DFT results

- wurtzite AlN [P63mc], C on N's site next to Li on Al's site, charge -2, spin 1/2, about C3v symmetry, nucleus: Al with 1 C at 1.89 Å and 3 N at 1.89 to 1.94 Å, 1.89 Å from the atom with the most spin, mean of 3 alike: hybrid DFT (HSE06) (remark: the isotropic part lacks core polarization) principal ²⁷Al hyperfine coupling of smallest magnitude -29.8 MHz, intermediate-magnitude principal value of the ²⁷Al hyperfine tensor -35.0 MHz, ²⁷Al principal hyperfine constant A_ii (largest in magnitude) -35.3 MHz
- wz-ZnO:Na,Y with 4.17% Na and 4.17% Y as percentages of all cation sites, zero pressure, one Zn₄₄Na₂Y₂O₄₈ SQS: HSE06 on r2SCAN+rVV10 geometries (remark: this method missed its lab check) theoretical E_g (counting any defect levels) 2.65 eV
- α-cristobalite SiO₂(101) slab with 4.9 single Si–OH groups per square nanometer of surface, reaction Al-O-H* + GaMe3 → Al-O-GaMe2* + CH4 (next cycle's ligand exchange; following O-H* + AlMe3 → O-AlMe2* + CH4 and then O-AlMe2* + H2O → O-AlMe(OH)* + CH4 and then O-AlMe(OH)* + H2O → O-Al(OH)2* + CH4; the grafted Al is bonded to one O and one OH of the surface), simulation box cross-sectional area: 1.63 nm2: transition-state theory on rev-vdW-DF2//r2SCAN+rVV10 (remark: r2SCAN+rVV10 missed its lab check on barriers; the reference surface relaxed to a lower form; the starting fragment isn't quite the equation's) log10 of the reaction rate per free site (s⁻¹) from the gas phase at 1 Torr and 400 °C 4.2, log10 of the rate constant (s⁻¹) for reaction from the adsorbed state at 100 °C 9.0, log10 of the rate constant (s⁻¹) for reaction from the adsorbed state at 200 °C 10.0, log10 of the rate constant (s⁻¹) for reaction from the adsorbed state at 300 °C 10.7, log10 of the rate constant (s⁻¹) for reaction from the adsorbed state at 400 °C 11.1
- InGaZnO₄ quenched into the amorphous state at 270 K ps⁻¹, Ga atom (neighbours O at 1.87, 1.87 and 1.91 Å; H at 1.51 Å; nearest metal In at 2.96 Å; 1.51 Å from the defect) at an O vacancy with one H 4.0 Å away (charge -1; as H on metal; the missing O was bonded to 2 In and 1 Ga; the metals nearest to the vacant site are Zn at 1.7 Å, In at 2.0 Å, In at 2.5 Å, Zn at 3.0 Å and Ga at 3.5 Å): HSE06 ΔSCF on r2SCAN geometries (remark: not checked against measurements; a learned potential made the glass; it may ionize in a larger cell; metals trap two of the electrons, and in HSE06 such forms are almost never as stable as charge +1; without the cell's charged background, about 0.2 eV higher per unit of positive charge) XPS chemical shift ΔE_b of the Ga 2p level relative to its mean in the defect-free film -0.24 eV
- H₃O⁺-assisted cleavage of the Y–O bond by HF in water for the YCl₂(H₂O)-OY(OH)₂(H₂O) cluster model of Y₂O₃, 1 M pre-complexed etchant, +3 explicit H2O, new metal-ligand bond forms first: ωB97M-V/C-PCM//B3LYP-D4 (remark: this method missed its lab check; the change with temperature is unreliable; the metal has fewer neighbors than in many solids, so may react far more easily than its film; the metal may hold too few waters; ωB97M-V's barriers on metals are below measured ones; forms with a further bridge, which can be much lower, were left out) per-bond log10 TST rate (rate in s⁻¹) for 1 M preassociated etchant at T = 80 °C 9.6
- the reaction Rh(C2H4)2(acac)* → Rh(CH3C(O)CHC(CH2)O)(C2H4)2* + H* on Rh(111) precovered with 6.4 CH3 per nm², 1.57 nm² cell, acac: acetylacetonate: harmonic transition-state theory on r2SCAN+rVV10//rev-vdW-DF2 (remark: the same calculation in rev-vdW-DF2 missed its lab check on clean surfaces' barriers; the barrier may be too high, as the path starts above the reactants' lowest state; the slab's lower magnetic state isn't used; may be too fast, as any rise to the separated fragments isn't counted) log10 of the forward rate constant in s⁻¹ at 200 °C 4.7, log10 of the forward rate constant in s⁻¹ at 300 °C 5.7, log10 of the forward rate constant in s⁻¹ at 400 °C 6.4
- niobium trialuminide (NbAl₃) [I4/mmm, #139], D022 lattice held at a constant hydrostatic pressure of 8 GPa and strained in tension along [001], other stresses relaxed, stress and strain counted from the state at pressure: DFT (PBEsol) σ_true at 15% tensile strain 33.3 GPa, σ_true at 17.5% tensile strain 36.0 GPa
- Co diffusion along the coincidence interface of Cu(111) with Al-terminated wurtzite AlN(0001), periodic interface cell with 13:9 surface cells, 13.9° between the lattices, AlN strain -2.2% × -2.2%: RPBE (remark: the same calculation in r2SCAN missed its lab check; an idealized interface) Q ∥ [1̄01] (incl. any defect formation) 1.72 eV, Q ∥ [12̄1] (incl. any defect formation) 1.72 eV, activation energy in the easiest direction minus the bulk value -0.12 eV, E_a,gb(min) − E_a,bulk + ΔE_seg -0.19 eV